Formula	System	Method	Peak kinetic energy of the most energetic secondary recoil for a primary recoil of 11.9 eV [eV]	Peak kinetic energy of the most energetic secondary recoil for a primary recoil of 14.3 eV [eV]
InGaZnO4	oxygen recoil atom, layered, Ga/Zn-ordered structure, axes b < a < c, bonded to 1 Ga and 3 In, 182-atom cell at 0 K, kicked along [1 -0.25 -0.31], 65° from pointing at a bonded neighbour, on a line that passes 0.7 Å from the O atom 4.5 Å ahead	r2SCAN molecular dynamics	0.6	0.7